First-principles data

| Formula | Symmetry | Method | Result | experimental value |
|---|---|---|---|---|
| Al2 Ni1 | I4/mmm, #139 | phonons alone in r²SCAN, at 300 K | mean free path of electrons at 300 K in r2SCAN, with any correction for spin-orbit coupling 14.6 nm; phonon-limited resistivity at 300 K 7.38 μΩ cm | - |
| La4GeSe3 | I4/mmm | phonons alone in r²SCAN, at 300 K | mean free path of electrons at 300 K in r2SCAN, with any correction for spin-orbit coupling 8.8 nm; phonon-limited resistivity at 300 K in r2SCAN, with any correction for spin-orbit coupling 25.39 μΩ cm | - |
| ordered Zr0.5Ti0.5N | P4/mmm, #123 | phonons alone in r²SCAN, at 300 K | mean free path of electrons at 300 K in r2SCAN, with any correction for spin-orbit coupling 2.8 nm; phonon-limited resistivity at 300 K in r2SCAN, with any correction for spin-orbit coupling 25.14 μΩ cm | - |
| As1 In1 Rh2 | P21/c, #14 | phonons alone in r²SCAN, at 300 K | mean free path of electrons at 300 K in r2SCAN, with any correction for spin-orbit coupling 6.1 nm; phonon-limited resistivity at 300 K in r2SCAN, with any correction for spin-orbit coupling 35.85 μΩ cm | - |
| Ag7 Na6 | R-3m, #166 | phonons alone in r²SCAN, at 300 K | mean free path of electrons at 300 K in r2SCAN, with any correction for spin-orbit coupling 22.1 nm; phonon-limited resistivity at 300 K in r2SCAN, with any correction for spin-orbit coupling 7.21 μΩ cm | - |
| FeB-type ZrGe | - | phonons alone in r²SCAN, at 300 K | mean free path of electrons at 300 K in r2SCAN, with any correction for spin-orbit coupling 17.6 nm; phonon-limited resistivity at 300 K 26.78 μΩ cm | resistivity = 61.8 μΩ cm (298 K) |
| Al1 Sb3 Zr5 | P63/mcm, #193 | the Boltzmann equation for a metal (on r²SCAN's electron-phonon coupling, with PBEsol's spin-orbit correction) | mean free path of electrons at 300 K in r2SCAN, with any correction for spin-orbit coupling 5.6 nm; phonon-limited resistivity at 300 K in r2SCAN, with any correction for spin-orbit coupling 71.32 μΩ cm; resistivity at 300 K of a square wire 8 nm wide in r2SCAN, with any correction for spin-orbit coupling 83.7 μΩ cm; Drude lifetime of the electrons at 300 K 14.83 fs; ratio of the highest to the lowest resistivity by direction in r2SCAN, with any correction for spin-orbit coupling 1.51; phonon-limited resistivity at 300 K along the best direction in r2SCAN, with any correction for spin-orbit coupling 55.21 μΩ cm | - |
| C3 O1 Zr4 | Cmmm, #65 | phonons alone in r²SCAN, at 300 K | mean free path of electrons at 300 K in r2SCAN, with any correction for spin-orbit coupling 9.3 nm; phonon-limited resistivity at 300 K 17.43 μΩ cm | - |